{"compound": "hexagonal C2SiTi", "space_group": "No. 186", "system": "-2% biaxial strain in the (0001) plane", "method": "GGA-PBE", "effective mass of electrons [m0]": 0.39}
{"compound": "monoclinic Ge3N8SiSn2", "space_group": "No. 8", "system": "+1.2% uniaxial strain along [001]", "method": "GGA-PBEsol", "effective mass of electrons [m0]": 0.17}
{"compound": "monoclinic N4NbO4Ta3", "space_group": "No. 8", "method": "r2SCAN meta-GGA", "remark": "doubtful", "effective mass of electrons [m0]": 1.26}
{"compound": "titania(B)", "space_group": "No. 12", "system": "+0.75% biaxial strain in the (100) plane", "method": "GFN1-xTB (tight binding)", "remark": "doubtful", "effective mass of electrons [m0]": 2.48, "measured": "unstrained TiO2 (anatase, I41/amd): electron mass 1 m_e (approximate)"}
{"compound": "CsTlCl3", "space_group": "Fm-3m", "system": "-1% biaxial strain in the (001) plane", "method": "GGA-PBE", "effective mass of electrons [m0]": 0.29}
{"compound": "trigonal ordered GaSe0.5S0.5", "space_group": "No. 156", "system": "+1% uniaxial strain along [1-100]", "method": "PBE+D3(BJ)", "effective mass of electrons [m0]": 0.17}
{"compound": "Hf3PtS8", "space_group": "P2/m", "method": "PBE+D3(BJ)", "effective mass of electrons [m0]": 0.69}
{"compound": "CsYSn2O6", "space_group": "P4/mmm", "method": "GGA-PBE", "effective mass of electrons [m0]": 0.17}
{"compound": "monoclinic Al2GaN2P", "space_group": "No. 4", "system": "+3% uniaxial strain along [100]", "method": "GGA-PBE", "remark": "doubtful", "effective mass of electrons [m0]": 0.23}
{"compound": "NaLiSe", "space_group": "F-43m", "system": "-0.75% biaxial strain in the (001) plane", "method": "DFT-LDA", "effective mass of electrons [m0]": 0.25}
{"compound": "orthorhombic AlN2Y", "space_group": "No. 46", "method": "mBJ", "effective mass of electrons [m0]": 0.35}
{"compound": "cubic ordered Si0.625Ge0.375", "space_group": "No. 215", "system": "at 2 GPa", "method": "LAK", "effective mass of electrons [m0]": 0.34}
{"compound": "monoclinic PtSe8Sn3", "space_group": "No. 12", "system": "+1% biaxial strain in the (001) plane", "method": "r2SCAN meta-GGA", "effective mass of electrons [m0]": 0.40}
{"compound": "monoclinic Cu2GaInO4", "space_group": "No. 12", "method": "LAK", "effective mass of electrons [m0]": 0.48}
{"compound": "LuGa2AlO6", "space_group": "Cm", "method": "PBEsol+D3(BJ)", "effective mass of electrons [m0]": 0.31}
{"compound": "orthorhombic AgK2NbS4", "space_group": "No. 70", "method": "r2SCAN+rVV10", "remark": "doubtful", "effective mass of electrons [m0]": 1.67}
{"compound": "ZrSSe", "system": "sheet", "method": "r2SCAN meta-GGA", "remark": "doubtful", "effective mass of electrons [m0]": 0.49}
{"compound": "BaSnZr2O6", "space_group": "Pmm2", "system": "+1% biaxial strain in the (001) plane, other dimensions held", "method": "GGA-PBEsol", "effective mass of electrons [m0]": 0.81}
{"compound": "cubic indium digermanate", "system": "+3.6% biaxial strain in the (001) plane", "method": "GLLB-SC", "effective mass of electrons [m0]": 0.22}
{"compound": "rock-salt magnesium sulphide", "method": "GGA-PBE", "effective mass of electrons [m0]": 0.34}
{"compound": "rhombohedral BFO", "method": "GGA-PBE", "remark": "doubtful", "effective mass of electrons [m0]": 9.10}
{"compound": "trigonal Cd2PbSSe2", "space_group": "No. 164", "method": "GLLB-SC", "effective mass of electrons [m0]": 0.22}
{"compound": "monoclinic AlInN4Sc2", "space_group": "No. 10", "method": "DFT-LDA", "effective mass of electrons [m0]": 0.48}
{"compound": "Sc3BN4", "space_group": "Pm", "system": "at 3 GPa", "method": "optB86b-vdW", "effective mass of electrons [m0]": 0.87}
{"compound": "monoclinic AlGa3N6Sc2", "space_group": "No. 8", "method": "GGA-PBE", "effective mass of electrons [m0]": 0.22}
{"compound": "rhombohedral AlAsGaSb", "space_group": "No. 160", "system": "+3% biaxial strain in the (0001) plane", "method": "GGA-PBEsol", "remark": "doubtful: the gap is so narrow that the bands may be inverted", "effective mass of electrons [m0]": 0.11}
{"compound": "trigonal S2TeZn3", "space_group": "No. 156", "method": "GGA-PBEsol", "effective mass of electrons [m0]": 0.13}
{"compound": "trigonal Ge2Sc2Te5", "space_group": "No. 164", "method": "GLLB-SC", "effective mass of electrons [m0]": 0.53}
{"compound": "MgSn3Cd2O6", "space_group": "P4mm", "system": "at 3 GPa", "method": "DFT-LDA", "effective mass of electrons [m0]": 1.29}
{"compound": "monoclinic Nb2O10TaV", "space_group": "No. 8", "system": "at 2.5 GPa", "method": "rSCAN", "remark": "doubtful: the cells may differ in a second way, such as a distortion that only some of them made, so their differences needn't come from the stated change", "effective mass of electrons [m0]": 0.70}
{"compound": "orthorhombic CLi2Sr2Te", "space_group": "No. 31", "system": "-0.8% uniaxial strain along [100]", "method": "GGA-PBEsol", "effective mass of electrons [m0]": 0.19}
{"compound": "monoclinic ordered InTe0.5Se0.5", "space_group": "No. 8", "system": "-2.4% uniaxial strain along [100], other dimensions held", "method": "PBE+D4", "effective mass of electrons [m0]": 0.07}